{"formula": "Ca₃Pd₆Ga₂", "sg": "Im3̄m", "xc": "r²SCAN", "interband part of Im ε(ω) at a photon energy of 0.5 eV": 54, "interband part of Im ε(ω) at a photon energy of 0.75 eV": 30, "interband part of Im ε(ω) at a photon energy of 1 eV": 29, "interband part of Im ε(ω) at a photon energy of 1.25 eV": 22, "interband part of Im ε(ω) at a photon energy of 1.5 eV": 16, "interband part of Im ε(ω) at a photon energy of 2 eV": 15}
{"formula": "ScRh₂Si₃", "sg": "I4/mmm", "xc": "r²SCAN", "interband part of Im ε(ω) at a photon energy of 0.5 eV": 48, "interband part of Im ε(ω) at a photon energy of 0.75 eV": 38, "interband part of Im ε(ω) at a photon energy of 1 eV": 45, "interband part of Im ε(ω) at a photon energy of 1.25 eV": 34, "interband part of Im ε(ω) at a photon energy of 1.5 eV": 22, "interband part of Im ε(ω) at a photon energy of 2 eV": 13}
{"formula": "Ba2Pd2Ag15", "sg": "R-3m", "xc": "r²SCAN", "interband part of Im ε(ω) at a photon energy of 0.5 eV": 111, "interband part of Im ε(ω) at a photon energy of 0.75 eV": 48, "interband part of Im ε(ω) at a photon energy of 1 eV": 30, "interband part of Im ε(ω) at a photon energy of 1.25 eV": 25, "interband part of Im ε(ω) at a photon energy of 1.5 eV": 16, "interband part of Im ε(ω) at a photon energy of 2 eV": 8.7}
{"formula": "YNiP", "sg": "P6₃/mmc", "xc": "r²SCAN", "interband part of Im ε(ω) at a photon energy of 3 eV": 6.8, "interband part of Im ε(ω) at a photon energy of 5 eV": 9.1}
{"formula": "La2RhPt", "sg": "P21/m", "xc": "r²SCAN", "interband part of Im ε(ω) at a photon energy of 3 eV": 13, "interband part of Im ε(ω) at a photon energy of 5 eV": 9.1}
{"formula": "Ta₂NbPt₈", "sg": "C2/m", "xc": "r²SCAN", "interband part of Im ε(ω) at a photon energy of 3 eV": 27, "interband part of Im ε(ω) at a photon energy of 5 eV": 12}
{"formula": "LaRu₂GeP", "sg": "I4mm", "xc": "r²SCAN", "interband part of Im ε(ω) at a photon energy of 3 eV": 12, "interband part of Im ε(ω) at a photon energy of 5 eV": 10}
{"formula": "ScNb₆Sn₆", "sg": "P6/mmm", "xc": "r²SCAN", "interband part of Im ε(ω) at a photon energy of 3 eV": 15, "interband part of Im ε(ω) at a photon energy of 5 eV": 14}
{"formula": "Hf4In3", "sg": "P6/mmm", "xc": "r²SCAN", "interband part of Im ε(ω) at a photon energy of 0.5 eV": 28, "interband part of Im ε(ω) at a photon energy of 0.75 eV": 41, "interband part of Im ε(ω) at a photon energy of 1 eV": 52, "interband part of Im ε(ω) at a photon energy of 1.25 eV": 35, "interband part of Im ε(ω) at a photon energy of 1.5 eV": 25, "interband part of Im ε(ω) at a photon energy of 2 eV": 20}
{"formula": "Ca5Mg3", "sg": "Cmmm", "xc": "r²SCAN", "interband part of Im ε(ω) at a photon energy of 3 eV": 3.8, "interband part of Im ε(ω) at a photon energy of 5 eV": 3.1}
{"formula": "MgAu₅Zn", "sg": "P4/mmm", "xc": "r²SCAN", "interband part of Im ε(ω) at a photon energy of 3 eV": 6.7, "interband part of Im ε(ω) at a photon energy of 5 eV": 4.1}
{"formula": "HfSbTe", "sg": "Immm", "xc": "r2SCAN+rVV10", "interband part of Im ε(ω) at a photon energy of 0.5 eV": 30, "interband part of Im ε(ω) at a photon energy of 0.75 eV": 23, "interband part of Im ε(ω) at a photon energy of 1 eV": 17, "interband part of Im ε(ω) at a photon energy of 1.25 eV": 17, "interband part of Im ε(ω) at a photon energy of 1.5 eV": 25, "interband part of Im ε(ω) at a photon energy of 2 eV": 16}